DFT results

With HSE06 hybrid DFT, we obtain for AlAgZr [P$\bar{6}$m2, no. 187] a density of states within about 0.2 eV of the Fermi level of 0.434 states/eV per atom and a mean Fermi velocity of 5.226 10⁵ m/s.
With DFT-LDA, we obtain for GaIn$_{4}$AsSb$_{4}$ [R3m, no. 160] a density of states within about 0.2 eV of the Fermi level of 0.055 states/eV per atom.
Calculations on GaCaSr [P4/nmm, no. 129] with r2SCAN meta-GGA yield a density of states within about 0.2 eV of the Fermi level of 1.003 states/eV per atom.
With SOGGA, we obtain for TaTi$_{2}$N$_{3}$ [I4/mmm, no. 139] a density of states within about 0.2 eV of the Fermi level of 0.410 states/eV per atom.
With r2SCAN-L, we obtain for In$_{4}$PN$_{2}$Sb [P$\bar{4}$m2, no. 115] a density of states within about 0.2 eV of the Fermi level of 0.251 states/eV per atom.
Calculations on φ-AgIn2 [I4/mcm] (-2% biaxial strain in the (001) plane) with DFT (PBEsol) yield a density of states within about 0.2 eV of the Fermi level of 0.370 states/eV per atom and a mean in-plane stress, positive in tension of -2.401 GPa.
With HSE06 hybrid DFT, we obtain for ZnTi$_{2}$Ge [P4/mmm, no. 123] a density of states within about 0.2 eV of the Fermi level of 0.444 states/eV per atom, a mean Fermi velocity of 5.523 10⁵ m/s, a shear modulus (Hill average) of 80.01 GPa, a Young's modulus (Hill average) of 199.6 GPa, an elastic constant C11 of 206.2 GPa and an elastic constant C12 of 92.70 GPa.
Measurements on IrDySi3 (I4mm) find an ordered moment of 8.7 μB (for Dy, average moment, incommensurate modulated structure, 161Dy Mossbauer). With HSE06 hybrid DFT, we obtain for IrDySi$_{3}$ [I4mm, no. 107] a density of states within about 0.2 eV of the Fermi level of 0.211 states/eV per atom, a spin polarisation near the Fermi level of -1.56 % and a largest spin moment on one atom of 5.023 μB.
Calculations on NbTaHfC$_{2}$ [Imm2, no. 44] (+2% biaxial strain in the (001) plane, other dimensions held) with HSE06 hybrid DFT yield a density of states within about 0.2 eV of the Fermi level of 0.259 states/eV per atom, an energy relative to the unstrained cell of 21.10 meV/atom and a mean in-plane stress, positive in tension of 11.49 GPa.
With r2SCAN meta-GGA, we obtain for Hf4CO3 [P4/mmm] (on the lattice of Hf4CN3) a density of states within about 0.2 eV of the Fermi level of 0.390 states/eV per atom.
Calculations on Ru$_{3}$NbTaZr [P4mm, no. 99] with HSE06 hybrid DFT yield a density of states within about 0.2 eV of the Fermi level of 0.752 states/eV per atom.
Calculations on RuV$_{2}$ [P$\bar{3}$m1, no. 164] with r2SCAN meta-GGA yield a density of states within about 0.2 eV of the Fermi level of 0.521 states/eV per atom, a Drude plasma energy (mean over directions) of 4.664 eV, a Drude plasma energy (in the basal plane) of 4.519 eV, a Drude plasma energy (along c) of 4.940 eV, a resistivity times mean free path, ρλ (mean over directions) of 12.15 10⁻¹⁶ Ω m² and a resistivity times mean free path, ρλ (in the basal plane) of 12.95 10⁻¹⁶ Ω m².
With HSE12s, we obtain for CuW$_{5}$ [P4/mmm, no. 123] (on the lattice of Nb5Cu) a density of states within about 0.2 eV of the Fermi level of 0.486 states/eV per atom.
Calculations on PdAg5 [Cmmm] (+2.4% biaxial strain in the (100) plane, other dimensions held) with r2SCAN meta-GGA yield a density of states within about 0.2 eV of the Fermi level of 0.248 states/eV per atom, an energy relative to the unstrained cell of 13.43 meV/atom and a mean in-plane stress, positive in tension of 4.998 GPa.
Calculations on SnNiSb [Pmn2$_{1}$, no. 31] with HSE06 hybrid DFT yield a density of states within about 0.2 eV of the Fermi level of 0.253 states/eV per atom.
Calculations on Al$_{2}$W [Cmcm, no. 63] with r2SCAN meta-GGA yield a density of states within about 0.2 eV of the Fermi level of 0.242 states/eV per atom and a Drude plasma energy (mean over directions) of 2.247 eV.
With HISS, we obtain for Ga$_{6}$Ir$_{2}$CeLa [Amm2, no. 38] a density of states within about 0.2 eV of the Fermi level of 0.526 states/eV per atom.
Calculations on AgFeCa$_{2}$O$_{6}$ [R$\bar{3}$, no. 148] (on the lattice of Sr2FeAgO6) with MS-PBEl yield a density of states within about 0.2 eV of the Fermi level of 0.361 states/eV per atom, a spin polarisation near the Fermi level of -2.15 % and a largest spin moment on one atom of 2.608 μB.
Calculations on Zr$_{4}$N$_{3}$ [Cmmm, no. 65] (on the lattice of Ti4N3) with DFT (PBEsol) yield a density of states within about 0.2 eV of the Fermi level of 0.357 states/eV per atom.
With BEEF-vdW, we obtain for TiInSeS [R3m] a density of states within about 0.2 eV of the Fermi level of 0.645 states/eV per atom and a mean Fermi velocity of 3.569 10⁵ m/s.
Calculations on AuPtIrTi [Pmmm, no. 47] with LAK yield a density of states within about 0.2 eV of the Fermi level of 0.318 states/eV per atom and a mean Fermi velocity of 3.306 10⁵ m/s.
With WC, we obtain for Ta5Mn [P4/mmm] a density of states within about 0.2 eV of the Fermi level of 0.885 states/eV per atom.
With DFT (PBEsol), we obtain for W2V2CN3 [Pm] a density of states within about 0.2 eV of the Fermi level of 0.490 states/eV per atom, a shear modulus (Hill average) of 126.3 GPa, a Young's modulus (Hill average) of 336.4 GPa, a Poisson's ratio (Hill average) of 0.332, a longitudinal speed of sound in a polycrystal of 6.570 km/s and a transverse speed of sound in a polycrystal of 3.298 km/s.
With HSE06 hybrid DFT, we obtain for YAl$_{2}$Sr [Fm$\bar{3}$m, no. 225] a density of states within about 0.2 eV of the Fermi level of 0.442 states/eV per atom, a mean Fermi velocity of 6.590 10⁵ m/s, a shear modulus (Hill average) of 31.05 GPa, a Young's modulus (Hill average) of 75.85 GPa, an elastic constant C11 of 63.02 GPa and an elastic constant C12 of 36.52 GPa.
Calculations on WVTiSi$_{6}$ [Fmm2, no. 42] with HSE06 hybrid DFT yield a density of states within about 0.2 eV of the Fermi level of 0.219 states/eV per atom.
With DFT-LDA, we obtain for Mg7Zn [P-6m2] (remark: doubtful: the k-mesh, or the interpolation on it, may be too coarse) a density of states within about 0.2 eV of the Fermi level of 0.327 states/eV per atom.
Calculations on RhMnHf$_{2}$ [P4/mmm, no. 123] (+1.6% uniaxial strain along [110]) with HSE06 hybrid DFT yield a density of states within about 0.2 eV of the Fermi level of 0.226 states/eV per atom, an energy relative to the unstrained cell of 3.139 meV/atom and a uniaxial stress, positive in tension of 3.826 GPa.
With r2SCAN meta-GGA, we obtain for Zn$_{2}$Ag$_{3}$La [P6/mmm, no. 191] a density of states within about 0.2 eV of the Fermi level of 0.530 states/eV per atom, a Drude plasma energy (mean over directions) of 4.714 eV, a Drude plasma energy (in the basal plane) of 3.682 eV, a Drude plasma energy (along c) of 6.288 eV, a resistivity times mean free path, ρλ (mean over directions) of 13.36 10⁻¹⁶ Ω m² and a resistivity times mean free path, ρλ (in the basal plane) of 18.81 10⁻¹⁶ Ω m².
With DFT (PBEsol), we obtain for TaHf$_{3}$N$_{4}$ [P4/mmm, no. 123] a density of states within about 0.2 eV of the Fermi level of 0.305 states/eV per atom.
With r2SCAN+rVV10, we obtain for MoHfS$_{3}$Te [P3m1, no. 156] a density of states within about 0.2 eV of the Fermi level of 0.304 states/eV per atom.
With WC, we obtain for AlRu$_{2}$Nb [Fm$\bar{3}$m, no. 225] a density of states within about 0.2 eV of the Fermi level of 0.081 states/eV per atom.
Calculations on Al$_{3}$Cu$_{2}$Sr [P6/mmm, no. 191] with DFT-LDA yield a density of states within about 0.2 eV of the Fermi level of 0.320 states/eV per atom.